First-principles data

crystal & space group & functional & partial charge on palladium from Bader analysis [e] \\
\hline
half-Heusler HfPdSn & - & r2SCAN meta-GGA & -1.53 \\
ScZrPd & I4mm & r2SCAN meta-GGA & -1.64 \\